DFT results

compound & space group & system & functional & result \\
\hline
AgHg$_2$AlS$_4$ & I-42m, No. 121 & - & DFT-r2SCAN & average volume per atom 23.5 Å³/atom \\
RuPt2Al4 & R-3m & +1% uniaxial strain along [0001] & PET-OMAD-S (machine-learned potential) & average volume per atom 15.0 Å³/atom \\
Fr3Cs3H2Br4 & C2/m & - & DFT-HSE06 & calculated bandgap energy 3.73 eV \\
CaNi$_2$SiAs & I4mm, No. 107 & - & DFT-PBEsol & second-order elastic constant C$_{33}$ 184.1 GPa; second-order elastic constant C$_{44}$ 62.73 GPa; Drude plasma energy ħω_p averaged over directions 4.377 eV; in-plane Drude plasma frequency 4.121 eV; Drude plasma energy ħω_p along the c axis 4.848 eV; ρ × λ (directional average) 12.04 10⁻¹⁶ Ω m² \\
Al$_3$PAs$_2$ & Imm2, No. 44 & - & MVS & calculated bandgap energy 2.11 eV \\
HfSnPtSe$_6$ & P312, No. 149 & - & BEEF-vdW & m$_h$* (harmonic average over directions) 0.416 mₑ \\
BaSrCa2P2O & I4mm & +0.5% uniaxial strain along [001] & TM & average volume per atom 24.5 Å³/atom \\
KAg$_2$PSe$_4$ & I-42m, No. 121 & - & DFT (LDA) & calculated minimum vertical band gap 1.093 eV \\